Simulation summary

CoNi4Ru2Al4 (P3m1), +1.5% [11-20]/[1-100] shear strain by MACE-MPA-0 (machine-learned potential) => strain energy 0.478 meV per atom, shear stress τ 0.784 GPa
Ge6SiC (P3m1), -1.2% (0001) biaxial strain by PET-OMat-S (machine-learned potential) => strain energy 3.013 meV per atom, average in-plane stress (tensile positive) -1.994 GPa
TiRuSi (Pnma), -1.5% (001) biaxial strain by HSE06 hybrid DFT => strain energy 4.113 meV per atom, average in-plane stress (tensile positive) -2.902 GPa
Sr4CrFeO6 (C2/m), -1.6% axial strain in the [001] direction by MACE-MPA-0 (machine-learned potential) => strain energy 1.356 meV per atom, uniaxial normal stress (compression negative) -1.632 GPa
Co3Ge2S2 (R-3m), +6.75% [0001]/[1-100] shear strain by MACE-MPA-0 (machine-learned potential) => strain energy 13.88 meV per atom, shear stress τ 4.540 GPa
Ga5N3P2 (R3m), -1.5% (0001) biaxial strain by SevenNet-l3i5 (machine-learned potential) => strain energy 3.180 meV per atom, average in-plane stress (tensile positive) -2.254 GPa
Pb2ZrSnO6 (Pm), -0.75% biaxial strain in the (001) plane by DFT (PBEsol) => strain energy 1.309 meV per atom, average in-plane stress (tensile positive) -1.735 GPa
FePd4Ni4 (C2/m), +1% biaxial strain in the (100) plane by EAM (force field) => strain energy 1.961 meV per atom, average in-plane stress (tensile positive) 2.401 GPa
Sr3Mg2Ag2Bi4 (P-3m1), +2.4% biaxial strain in the (0001) plane by vdW-DF2 => strain energy 9.378 meV per atom, average in-plane stress (tensile positive) 1.769 GPa
Ge6S3Se2Te (Cm), -1.2% (001) biaxial strain by PET-OMAD-S (machine-learned potential) => strain energy 2.127 meV per atom, average in-plane stress (tensile positive) -1.260 GPa
B7N4P3 (I-4m2), uniaxial strain ∥ [100]: +3%, transverse dimensions constant by DFT (PBEsol) => strain energy 11.76 meV per atom, uniaxial normal stress (compression negative) 15.31 GPa
CdB2O4 (I4/m), -3.6% axial strain in the [001] direction by MACE-MPA-0 (machine-learned potential) => strain energy 12.68 meV per atom, uniaxial normal stress (compression negative) -10.26 GPa
Co5Ge3 (Cmmm), -1.2% (010) biaxial strain by PET-OMat-S (machine-learned potential) => strain energy 3.625 meV per atom, average in-plane stress (tensile positive) -4.231 GPa
Sr2FeIr4Ge3 (P-4m2), +0.75% axial strain in the [110] direction by PET-OMat-S (machine-learned potential) => strain energy 0.407 meV per atom, uniaxial normal stress (compression negative) 0.909 GPa
monoclinic ZrO2 (P21/c), -4.5% uniaxial strain along [001] by DFT (PBEsol) => strain energy 12.16 meV per atom, uniaxial normal stress (compression negative) -6.956 GPa
AgAu3Hg4S4 (P-1), +3% (100) biaxial strain by DFT (PBEsol) => strain energy 5.606 meV per atom, average in-plane stress (tensile positive) 1.233 GPa
Mg2CdS2Te (Cmc2_1), +1.5% (001) biaxial strain by r2SCAN meta-GGA => strain energy 2.999 meV per atom, average in-plane stress (tensile positive) 1.253 GPa
B1 ZnO, -0.5% axial strain in the [111] direction by PBEsol+D3(BJ) => strain energy 0.182 meV per atom, uniaxial normal stress (compression negative) -1.104 GPa
Gd2S3-type Y2O3 (Pnma), -1% uniaxial strain along [010] by DFT (PBEsol) => strain energy 1.259 meV per atom, uniaxial normal stress (compression negative) -3.070 GPa
PbTe (P6_3/mmc), -1% axial strain in the [0001] direction by DFT-LDA => strain energy 0.509 meV per atom, uniaxial normal stress (compression negative) -0.479 GPa
CaO, (110)-plane biaxial strain: -3.6%, cell clamped out of plane by HSE06 hybrid DFT (remark: doubtful) => strain energy 34.54 meV per atom
Mg2Hg3Zn2Te7 (R3m), -0.75% biaxial strain in the (10-10) plane by DFT (PBEsol) => strain energy 0.789 meV per atom, average in-plane stress (tensile positive) -0.499 GPa
IrRh5Al8 (P2/m), -1.5% (001) biaxial strain by r2SCAN meta-GGA (remark: doubtful) => strain energy 6.703 meV per atom
In2Ga3As2Sb3 (R3m), +1.6% biaxial strain in the (0001) plane, other dimensions held by r2SCAN meta-GGA => strain energy 5.578 meV per atom, average in-plane stress (tensile positive) 1.936 GPa
infinite-layer CaCuO2, +3.6% [001]/[100] shear strain by MACE-MPA-0 (machine-learned potential) => strain energy 1.994 meV per atom, shear stress τ 1.465 GPa
Au3Cu (Pm-3m), +2% (111) biaxial strain by EAM (force field) => strain energy 7.544 meV per atom, average in-plane stress (tensile positive) 3.675 GPa
Ca2TeF2 (P-3m1), (11-20)-plane biaxial strain: -1.5%, cell clamped out of plane by vdW-DF2 => strain energy 4.407 meV per atom, average in-plane stress (tensile positive) -1.958 GPa
InGaAs2 (R-3m), +0.75% (11-20) biaxial strain by CHGNet 0.3.0 (machine-learned potential) => strain energy -7.128 meV per atom, average in-plane stress (tensile positive) -0.242 GPa
zinc-blende GaN, +0.8% axial strain in the [110] direction by GFN1-xTB (tight binding) => strain energy 0.375 meV per atom, uniaxial normal stress (compression negative) 1.151 GPa
Rb2AgLaCl6 (Fm-3m), +0.75% biaxial strain in the (110) plane by DFT (PBEsol) => strain energy 0.244 meV per atom, average in-plane stress (tensile positive) 0.209 GPa
SrIrNi (Imma), -1.6% axial strain in the [100] direction by PET-OMat-S (machine-learned potential) => strain energy 2.599 meV per atom, uniaxial normal stress (compression negative) -2.887 GPa
Ga4BPAs4 (Imm2), (100)-plane biaxial strain: +2%, cell clamped out of plane by DFT (PBEsol) => strain energy 9.778 meV per atom, average in-plane stress (tensile positive) 3.734 GPa